Zn₂Ir (Cmcm) / r²SCAN / interband ε2 (0.5 eV) 11 / interband ε2 (0.75 eV) 13 / interband ε2 (1 eV) 25 / interband ε2 (1.25 eV) 28 / interband ε2 (1.5 eV) 22 / interband ε2 (2 eV) 20
Al₂InRh₂NiHf₃ (Amm2) / r²SCAN / interband ε2 (0.5 eV) 24 / interband ε2 (0.75 eV) 20 / interband ε2 (1 eV) 18 / interband ε2 (1.25 eV) 40 / interband ε2 (1.5 eV) 30 / interband ε2 (2 eV) 21
Ga₂La₃Si₂ (C2/m) / r²SCAN / interband ε2 (0.5 eV) 34 / interband ε2 (0.75 eV) 40 / interband ε2 (1 eV) 31 / interband ε2 (1.25 eV) 22 / interband ε2 (1.5 eV) 22 / interband ε2 (2 eV) 19
Ba2Pd3ZnGe4 (P-4m2) / r²SCAN / interband ε2 (3 eV) 6.3 / interband ε2 (5 eV) 6.8
AlPd₆Sc₅ (Immm) / r²SCAN / interband ε2 (3 eV) 5.5 / interband ε2 (5 eV) 14
Al₂Ni₇La₃ (R-3m) / r²SCAN / interband ε2 (3 eV) 15 / interband ε2 (5 eV) 7.7
ZnScGe₂ (I4/mmm) / r²SCAN / interband ε2 (3 eV) 20 / interband ε2 (5 eV) 9.0
RhK₂N₂ (P-3m1) / r²SCAN / interband ε2 (3 eV) 2.8 / interband ε2 (5 eV) 1.6
Ir₂Y₇Se₂ (Imm2) / r²SCAN / interband ε2 (0.5 eV) 44 / interband ε2 (0.75 eV) 35 / interband ε2 (1 eV) 31 / interband ε2 (1.25 eV) 26 / interband ε2 (1.5 eV) 18 / interband ε2 (2 eV) 12
alpha-U₂N₃ / r²SCAN / interband ε2 (3 eV) 6.9 / interband ε2 (5 eV) 7.5
Pu₂ThC₂ (R-3m) / r²SCAN / interband ε2 (0.5 eV) 50 / interband ε2 (0.75 eV) 31 / interband ε2 (1 eV) 23 / interband ε2 (1.25 eV) 24 / interband ε2 (1.5 eV) 22 / interband ε2 (2 eV) 17
GaInCa₆ (I4/mmm) / r²SCAN / interband ε2 (3 eV) 4.1 / interband ε2 (5 eV) 3.2